First-principles data

Compound; Case; Functional; Result
the reactant complex of the gas-phase ligand exchange Ru(acac)2(CO)2 + AlH3 → RuH(acac)(CO)2 + AlH2(acac); "singlet; acac: acetylacetonate"; ωB97X-D3(BJ); "Ru-O distance (bond that the reaction breaks) 2.07 Å; Ru-O Mayer bond order (bond that the reaction breaks) 0.70; Al-H distance (bond that the reaction breaks) 1.60 Å; Al-H Mayer bond order (bond that the reaction breaks) 0.95; Ru-H distance (bond that the reaction forms) 3.35 Å; Ru-H Mayer bond order (bond that the reaction forms) 0.00"
reactant complex of the gas-phase reaction Ru(acac)2(CO)2 + C6H5OH → Ru(OC6H5)(acac)(CO)2 + Hacac; "singlet; second reactant: a molecular model of a phenolic hydroxyl; surface modeled: an oxidised carbon mask, or a resist; Hacac: acetylacetone (enol), acac: acetylacetonate"; ωB97X-D3(BJ); "Ru-O distance (bond that the reaction breaks) 2.05 Å; Ru-O Mayer bond order (bond that the reaction breaks) 0.85; H-O distance (bond that the reaction breaks) 0.98 Å; H-O Mayer bond order (bond that the reaction breaks) 0.94; Ru-O distance (bond that the reaction forms) 4.13 Å; Ru-O Mayer bond order (bond that the reaction forms) 0.00"